Calculated properties

gas-phase reaction InMe3 → InMe2 + Me
functional: r2SCAN-D4//PBE0-D3(BJ)
remark: not checked against measurements
bond-breaking enthalpy at 298 K: 239.1 kJ/mol

Si–Si bond scission by OH⁻ in water for the silicon model cluster SiH2(OH)–SiH(SiH3)2, 3 further explicit waters, etchant at 1 mol/L, direct path with no adduct
functional: ωB97M-V/SMD//B3LYP-D4
remark: this method missed its lab check
gas-phase electronic component of the free-energy barrier at 25 °C: 59.3 kJ/mol
continuum solvation contribution to the Gibbs energy of activation at 25 °C: 12.2 kJ/mol
ΔZPVE term in ΔG‡ (25 °C): -7.7 kJ/mol
thermal contribution to the activation enthalpy (excluding zero-point energy) at 25 °C: -4.7 kJ/mol
contribution of the entropy of activation to ΔG‡ at 25 °C (−TΔS‡): 11.9 kJ/mol

cyclo[C(CCH2)CHCHCHCH](ads) → cyclo[C(CCH2)CCHCHCH](ads) + H(ads) on the mixed Ru/Si-terminated (110) surface of CsCl-structured RuSi
functional: RPBE//rev-vdW-DF2
remark: not checked against measurements
ΔE_rxn (species adsorbed separately): -0.15 eV

the reaction MoOCl4* + SiCl3* → MoOCl3* + SiCl4* on Si-terminated hexagonal MoSi2(10-11)
functional: RPBE//rev-vdW-DF2
remark: further bonds break past the saddle
E_a relative to separately adsorbed reactants: 0.97 eV

zinc-blende GeSi in F-43m, P on the Ge site, ordered model, charge +1
functional: r2SCAN meta-GGA
P displacement from the ideal lattice site: 0.00 angstrom

the reaction Ir(EtCp)(cod)* → Ir(cyclo[C(CHCH3)CHCHCHCH])(cod)* + H* on Ir(111) precovered with 1.2 (EtCp) per nm², 1.61 nm² cell, cod: 1,5-cyclooctadiene
functional: harmonic transition-state theory on r2SCAN+rVV10//rev-vdW-DF2
remark: the same calculation in rev-vdW-DF2 missed its lab check on clean surfaces' barriers; the barrier may be too high, as the path starts above the reactants' lowest state; may be too fast, as any rise to the separated fragments isn't counted
log10 k_f(200 °C) in s⁻¹: 4.9
log10 k_f(300 °C) in s⁻¹: 6.1
log10 k_f(400 °C) in s⁻¹: 7.1

amorphous oxide with a metal composition of In:Ga:Zn = 5:1:6, O atom (bonded to 1 In and 3 Zn; 2.57 Å from the defect) at interstitial H (charge -1; as H on metal; nearest metals In at 1.9 Å, In at 1.9 Å, In at 2.8 Å, Zn at 3.0 Å and Zn at 3.2 Å)
functional: LAK on r2SCAN geometries
remark: such values missed their lab check; a learned potential made the glass; usually not the lowest form at this charge
¹⁷O quadrupole coupling C_Q (eQV_zz/h): 1.90 MHz

atomic F adsorbed on bare rutile SnO2(110), coverage 0.78 per nm²
functional: HSE06-D3//r2SCAN+rVV10
remark: not checked against measurements; the program warned about an electronic state; the gap nearly closes, so it's sensitive to the cell and method; depends on the slab's thickness
E_ads (negative for stable adsorption): -1.99 eV
energy of adsorption from half an isolated F2 molecule: -1.21 eV